Computed values

Within DFT-PBEsol, Zr2As3PS12 (space group Pm) (remark: doubtful: it includes the strain energy of another functional's geometry) is found to have a ΔH_mix relative to ZrP2S6 (P42/m) and ZrAs2S6 (P42/m) of 1.319 meV per atom.